Q: What does r²SCAN give for the Nb_Ti defect (7-fold site) in Ti₅Se₄ (space group I4/m) (1-in-15 replacement)?
A: The average DOS within approximately ±0.4 eV of the Fermi level is 0.689 states/eV per atom.

Task: estimate the GGA-PBEsol result for Ta₂NbSiC₄ (space group P3m1).
Answer: average DOS within approximately ±0.4 eV of the Fermi level 0.394 states/eV per atom

Q: What does r²SCAN give for a neutral Fe vacancy (site 2 of 4) in Ti3Fe8Pt (space group P3m1) (36-atom cell) (remark: doubtful)?
A: The average DOS within approximately ±0.4 eV of the Fermi level is 0.732 states/eV per atom, the spin polarization near EF is -32.22 %, the total spin moment per cell is 46.8 μB and the largest single-site spin moment (m_max) is 2.752 μB.

Q: What does DFT-LDA give for the Al_Ni defect (6-fold site) in ScNi₅ (space group P6/mmm) (doped with 10% aluminum)?
A: The average DOS within approximately ±0.4 eV of the Fermi level is 0.971 states/eV per atom and the largest single-site spin moment (m_max) is 0.000 μB.